Calculated properties

Compound	System	Method	Remark	Formation energy with Ru(s), HF(g) and H2(g) as reference states [eV]	Change in adsorption energy relative to the clean surface (positive = weaker binding) [eV]
RuF adsorbed on Ru(0001) precovered with 5.9 I per nm²	1.02 nm² cell	RPBE//rev-vdW-DF2	the same calculation in rev-vdW-DF2 missed its lab check on clean surfaces	1.36	1.10